formula  space group  system  method  remark  result
In2Ca2SrGe  Cmcm, #63  (010) slab, 5.8 Å film  PET-MAD-S 1.6 (machine-learned potential)  -  surface formation energy 0.46 J/m^2
Ba2BO3Br  P-3m1, #164  -  B1WC  -  theoretical largest eigenvalue gap in the neighborhood of the Fermi level 4.909 eV; theoretical HOMO-LUMO gap 4.909 eV
Al2Co  P4/mmm, #123  Si_{Al}, 1 in 16  r2SCAN+SOC  doubtful: it includes the strain energy of another functional's geometry  substitution energy 0.25 eV
HgCd4Te5  I-4m2, #119  (100) slab, 4.6 Å film  PBEsol  -  electron affinity 3.64 eV
W2NbS4Te2  Cm, #8  2D sheet, 2 layers  rVV10  -  WF 5.45 eV
Rh3V2  Immm, #71  -  r²SCAN  -  N(E) within ~0.2 eV of EF 0.956 states/eV per atom
TiRhPtZn  I-4m2  (100) surface, 8.0 Å film  HSE06  -  theoretical E_gap 0.00 eV
InZnAgTi  P4mm, #99  -  PBEsol  -  N(E) within ~0.4 eV of EF 0.586 states/eV per atom
LaMn2SiN  Cmcm  Bi substituting for Mn, 1 in 12  HSE03  not the ground state  total magnetic moment per cell 34.17 μB; largest atomic spin magnetic moment 3.414 μB
CuGe3As4  Pmn21  Sb substituting for As (site 1 of 3), 1 in 16  r²SCAN  -  N(E) within ~0.4 eV of EF 0.266 states/eV per atom
RbAgS3  C2/c  (001) surface, 3.5 Å film  HSE06  -  theoretical direct band gap 3.131 eV
TiLu2MgO6  P21/c, #14  neutral Li_{i}, 40-atom cell  r²SCAN  -  theoretical largest eigenvalue gap in the neighborhood of the Fermi level 3.658 eV; theoretical HOMO-LUMO gap 0.000 eV
CsCaSbCl6  P312  (11-20) surface, 14.0 Å film  HSE06  -  electron affinity 3.00 eV
Cd2SeTe  Cm, #8  -  HSE06  -  theoretical E_gap 1.31 eV
Co2Pt  Pnma  (100) surface, 5.1 Å film  LDA  -  net magnetization 1.35 μB/atom
In2Pd4La  I4/mmm, #139  (101) slab, 8.7 Å film  r2SCAN+SOC  -  theoretical E_gap 0.00 eV
NiTa3  Pm-3n, #223  -  r²SCAN  -  lattice parameter a 5.064 Å
SrGeSe3  C2/m, #12  (001) slab, 18.8 Å film  MS-B86bl  -  ionization energy 4.91 eV
magnesium chromate (MgCrO4)  C2/m, #12  neutral V_{O} (site 2 of 5), 24-atom cell, from the pure elements  PBEsol  -  energy of formation 3.82 eV
VNbGa4P2O16  I-4, #82  -  PET-OMAD-S (machine-learned potential)  -  bulk modulus B 15 GPa
Zr5Hf3N8  P3m1, #156  Ta_{Zr} (site 2 of 5), 6.67% Ta  r2SCAN+SOC  -  N(E) within ~0.4 eV of EF 0.257 states/eV per atom
GeAs2Te4  R-3m, #166  -  rVV10  -  V/N 29.4 Å³/atom
Bi2Y3LaAsTe  C2/m, #12  -  r²SCAN  -  V/N 30.6 Å³/atom
Au3Pd7  C2/m, #12  -  MACE-MPA-0 (machine-learned potential)  -  V/N 16.2 Å³/atom
BeBaPH  P3m1, #156  (11-20) slab, 9.9 Å film  rVV10+SOC  -  surface formation energy 0.69 J/m^2
Pb3S2Te  P-1, #2  neutral V_{Pb} (next to 3 S and 3 Te), 24-atom cell, from the pure elements  r2SCAN+SOC  doubtful: it includes the strain energy of another functional's geometry  energy of formation 1.86 eV
NiPt3Fe8  Pmmm, #47  neutral V_{Ni}, 48-atom cell, from the pure elements  PBEsol  -  energy of formation 2.02 eV
Sn4In2PdSr2  I4/mmm, #139  neutral In_{Sn}, 36-atom cell, from the pure elements  BEEF-vdW  doubtful: it includes the strain energy of another functional's geometry  energy of formation -0.07 eV
Rb2ReBr6  Fm-3m  (111) surface, 12.1 Å film  r²SCAN  not the ground state  electron affinity 4.04 eV
SnGe7  Pm, #6  P_{Ge} (site 14 of 14), 3.57% P  vdW-DF2  -  N(E) within ~0.4 eV of EF 0.152 states/eV per atom
Cu2CaO3  Pmmn, #59  Pd_{Ca}, 1 in 8  r2SCAN+rVV10  -  N(E) within ~0.4 eV of EF 0.311 states/eV per atom
Sc6As5Se  C2/m, #12  (010) slab, 11.5 Å film  r2SCAN-L  doubtful: it includes the strain energy of another functional's geometry  surface formation energy 1.52 J/m^2